Computed values

Task: estimate the GFN1-xTB (tight binding) result for c-boron monoarsenide.
Answer: conduction-band effective mass 0.35 m_0

Task: estimate the LDA result for C5RuSe5 (C2/c).
Answer: conduction-band effective mass 3.31 m_0

Task: estimate the HSE06+D3(BJ) result for C8H18N2Te4 (C2/m) ((100)-plane biaxial strain: +1.5%, cell clamped out of plane).
Answer: conduction-band effective mass 1.23 m_0

Q: What does PBEsol give for MgCd5S6 (C222)?
A: The conduction-band effective mass is 0.15 m_0.

Task: estimate the r2SCAN+D3(BJ)-ATM result for monoclinic Cu2SiS3 (Cc) (biaxial ε∥ = +3%, (001) plane).
Answer: conduction-band effective mass 0.24 m_0

Task: estimate the WC result for Cs2PdHg2Cl8 (C2/m).
Answer: conduction-band effective mass 2.45 m_0

Q: What does optB88-vdW give for K3NbSe2Te2 (Fmm2)?
A: The conduction-band effective mass is 0.88 m_0.

Task: estimate the HSE06 result for BeCd2Se2Te (P3m1).
Answer: conduction-band effective mass 0.14 m_0

Task: estimate the r2SCAN+D3(BJ) result for C6H16O4P2 (P-1) (at 8 GPa) (remark: doubtful: the cell isn't fully relaxed).
Answer: conduction-band effective mass 0.99 m_0

Task: estimate the revTPSS result for Na3P (trisodium phosphide) (Pm-3m).
Answer: conduction-band effective mass 0.19 m_0

Task: estimate the mBJ result for beta-SnSe (Cmcm) (+2% uniaxial strain along [001]).
Answer: conduction-band effective mass 0.22 m_0

Q: What does PBEsol give for CaF2 (calcium difluoride) (Fm-3m) ([111] axis strained uniaxially by -1%)?
A: The conduction-band effective mass is 0.55 m_0.

Task: estimate the LDA result for HfSnPt2Se8 (P2/m) (remark: doubtful: the gap is so narrow that the bands may be inverted).
Answer: conduction-band effective mass 0.31 m_0

Task: estimate the HSE06+D3(BJ) result for C5H4N2O3Te2 (P-1) (remark: doubtful).
Answer: conduction-band effective mass 2.10 m_0

Task: estimate the r2SCAN+D3(BJ) result for SnCl3Br (Pmn2_1) (at 2 GPa).
Answer: conduction-band effective mass 0.64 m_0

Q: What does PBEsol give for Cs3AsO4 (cesium orthoarsenate) (Imm2)?
A: The conduction-band effective mass is 0.39 m_0.